DFT results

* ZnRu3V2 in P4/mmm, no. 123, substitutional Au on the Ru site (next to 6 Ru and 8 V), substitution level 1/12: GGA-PBEsol energy of substitution 1.09 eV
* PtSnTaS6 in P1, no. 1, substitutional Nb on the Ta site, substitution level 1/4: optB88-vdW (remark: doubtful: it includes the strain energy of another functional's geometry) energy of substitution -0.15 eV
* Ir3Fe in P4/mmm, no. 123, substitutional Pd on the Fe site, substitution level 1/8: GGA-PBEsol energy of substitution 0.77 eV
* stannite-type CdCu2SiTe4, substitutional As on the Cd site, substitution level 1/4: DFT-LDA (remark: doubtful: it includes the strain energy of another functional's geometry) energy of substitution 1.90 eV
* ZnSc3N2 in P6_3/mmc, no. 194, substitutional Cd on the Zn site, substitution level 1/8: GGA-PBEsol energy of substitution -0.16 eV
* Ag2HgSiSe3Te in Cm, S substituting for Se (site 2 of 2), 1 in 12: GGA-PBEsol energy of substitution -0.20 eV
* SnSiGe2 in Pmc21, Nb substituting for Sn (site 2 of 2), 1 in 8: GGA-PBEsol (remark: doubtful) energy of substitution 2.19 eV
* AlFe6Ge in P4/mmm, no. 123, substitutional Zn on the Ge site, substitution level 1/4: MACE-MPA-0 (machine-learned potential) energy of substitution 0.49 eV
* BaMgTe2O7 in Ama2, La substituting for Ba, 1 in 4: MS0 (remark: doubtful: it includes the strain energy of another functional's geometry) energy of substitution -0.61 eV
* GaCrTaC in P-3m1, no. 164, substitutional Se on the C site (next to 6 Cr), substitution level 1/8: GGA-PBEsol energy of substitution 2.08 eV
* RuNiCu in P3m1, Ir substituting for Ru, 1 in 9: SevenNet-l3i5 (machine-learned potential) energy of substitution 0.22 eV
* tetragonal IrV, substitutional Cr on the Ir site, substitution level 1/16: r²SCAN energy of substitution 1.33 eV
* Rb2Cs2OBr2 in I4/mmm, no. 139, substitutional Cl on the O site, substitution level 1/5: HSE energy of substitution -0.09 eV
* FeAl in Pm-3m, Nb substituting for Al, 1 in 16: r²SCAN (remark: doubtful: the cells may be in different spin or electronic states, so their differences needn't come from the stated change) energy of substitution -1.37 eV
* Mg2ZrTiN4 in P2/m, Sc substituting for Zr, 1 in 4: PET-MAD-S 1.6+D3(BJ) (machine-learned potential) energy of substitution 0.31 eV
* ScNaP2S6 in Fdd2, no. 43, substitutional Bi on the S site (site 2 of 3), substitution level 1/24: r²SCAN energy of substitution 2.62 eV
* Sn2GaAu2 in Cmc2_1, no. 36, substitutional In on the Ga site, substitution level 1/6: HSE energy of substitution 0.08 eV
* Hf3Si2 in P4/mbm, no. 127, substitutional Pb on the Si site, substitution level 1/12: r²SCAN energy of substitution 2.65 eV
* Ba2In2O5 in Ima2, Pb substituting for In (6-fold site), 1 in 8: GGA-PBEsol energy of substitution 1.94 eV
* Rb2N3I in P4/mbm, Ge substituting for N (5-fold site), 1 in 12: r²SCAN energy of substitution 2.49 eV
* Cu2LaSb2Se2O4 in I4/mmm, no. 139, substitutional Li on the Cu site, substitution level 1/8: r²SCAN (remark: doubtful: it includes the strain energy of another functional's geometry) energy of substitution -1.46 eV
* chalcopyrite CdGeAs2 in I-42d, no. 122, substitutional Li on the Cd site, substitution level 1/8: GGA-PBEsol energy of substitution -0.12 eV
* Nb2C in P-3m1, Mn substituting for Nb, 1 in 18: DFT-LDA (remark: doubtful: it includes the strain energy of another functional's geometry) energy of substitution 1.62 eV
* MoNbTi in P3m1, no. 156, substitutional W on the Mo site, substitution level 1/9: MACE-MPA-0 (machine-learned potential) energy of substitution 0.19 eV
* Sb4STe5, substitutional P on the Te site (site 3 of 3) in a sheet, substitution level 1/10: GGA-PBEsol (remark: doubtful) energy of substitution 0.91 eV
* AlInTe3 in R3m, no. 160, substitutional Ga on the Al site, substitution level 1/7: r2SCAN+SOC (remark: doubtful: it includes the strain energy of another functional's geometry) energy of substitution -0.30 eV
* WTaS4 in R3m, no. 160, substitutional P on the S site (site 4 of 4), substitution level 1/16: r2SCAN+D3(BJ) energy of substitution 2.26 eV
* Sc3In3Ga2N8 in Pm, Sn substituting for In (site 3 of 3), 1 in 6: HSE (remark: doubtful: it includes the strain energy of another functional's geometry) energy of substitution 1.15 eV
* ZrSnS2Se2 in C2/m, Te substituting for Se (next to 1 Sn and 2 Zr), 1 in 8: MACE-MPA-0+D3(BJ) (machine-learned potential) energy of substitution 0.60 eV
* Al3NiPt2 in R3m, no. 160, substitutional In on the Al site (site 1 of 3), substitution level 1/12: LAK (remark: doubtful: it includes the strain energy of another functional's geometry) energy of substitution 1.22 eV
* tetragonal Nb4N3, substitutional Se on the N site (site 1 of 2), substitution level 1/15: GGA-PBEsol energy of substitution 4.42 eV
* Al2Ca3P4 in C2/c, no. 15, substitutional As on the P site (6-fold site), substitution level 1/16: HSE (remark: doubtful: it includes the strain energy of another functional's geometry) energy of substitution 0.17 eV